Hf3ZrC3N (R3m), P substituting for C (site 3 of 3), 1 in 12 / SevenNet-0 (machine-learned potential) / substitution energy: 0.51 eV